First-principles data

At the r²SCAN+rVV10 level, a loss peak (mostly the Si-H stretch of SiH bonded to three Si; the higher in wavenumber of 2 such) in the infrared difference spectrum (after less before, reacting groups only, field normal to the surface, 20 cm-1 line width) of the step SiH2Cl* → SiH* + HCl(g) (at two bonded surface atoms (Si-SiH2Cl and Si-H)) on Si(110) covered with hydrogen except at the reacting site (cell area 1.3 nm²) (remark: not checked against measurements; the product may have lower forms) shows an infrared intensity lost (per cell, as that of one line of the same height) of 8.6 km/mol.

According to r²SCAN+rVV10, a loss peak (mostly the O-H stretch of hydrogen-bonded OH bonded to Si) in the infrared difference spectrum (after less before, reacting groups only, field normal to the surface, 20 cm-1 line width) of the step O-MoOCl3* + H → O-MoOCl2* + HCl (earlier: MoOCl4 binds at O-H and loses Cl as HCl) on α-cristobalite SiO2(101) slab bearing 4.9 single silanols (≡Si-OH) per square nanometer of surface (cell area 1.6 nm²) (remark: not checked against measurements; the product may have lower forms) has an infrared intensity lost (per cell, as that of one line of the same height) of 130 km/mol.

According to r²SCAN+rVV10, a loss peak (mostly the O-H stretch of hydrogen-bonded OH bonded to Si) in the infrared difference spectrum (after less before, reacting groups only, field normal to the surface, 20 cm-1 line width) of the step O-H* + HfCl4 → O-HfCl3* + HCl on OH-terminated 4H-SiC(0001) (one OH per surface Si atom) (cell area 1.0 nm²) (remark: not checked against measurements; an idealized termination; the product may have lower forms) has an infrared intensity lost (per cell, as that of one line of the same height) of 120 km/mol.

At the r²SCAN+rVV10 level, a loss peak (mostly the O-H stretch of hydrogen-bonded OH bonded to two Al; the lower in wavenumber of 2 such) in the infrared difference spectrum (after less before, reacting groups only, field normal to the surface, 20 cm-1 line width) of the step O-H* + HfCl4 → O-HfCl3* + HCl on a-Al2O3 with 7.2 surface OH sites per nm² (cell area 1.1 nm²) (remark: not checked against measurements; one small patch, and a learned potential made the glass; other bonds also changed, which the equation doesn't show; the product may have lower forms) shows an infrared intensity lost (per cell, as that of one line of the same height) of 51 km/mol.